DFT results

Calculations on WSeTe (R3m) with LDA yield an E_form of -0.34 eV atom⁻¹. With r²SCAN, we obtain for AgBa3N (P63/mmc) an E_form of -0.43 eV atom⁻¹. Calculations on cubic Laves phase LuAl2 with GGA-PBEsol yield an E_form of -0.49 eV atom⁻¹. Calculations on HfGeSi2O8 (Immm) with GGA-PBEsol yield an E_form of -2.59 eV atom⁻¹. Calculations on Ce3TiO8 (C2/m) with GGA-PBEsol yield an E_form of -3.26 eV atom⁻¹. With GGA-PBE, we obtain for CSi3O8 (R3m) (remark: doubtful: it includes the strain energy of another functional's geometry) an E_form of -2.19 eV atom⁻¹. With GGA-PBEsol, we obtain for MgGdFe4 (F-43m) (remark: not the ground state) an E_form of 0.03 eV atom⁻¹. Calculations on Ag6CS (P-6m2) with RPBE (remark: doubtful: it includes the strain energy of another functional's geometry) yield an E_form of 0.71 eV atom⁻¹.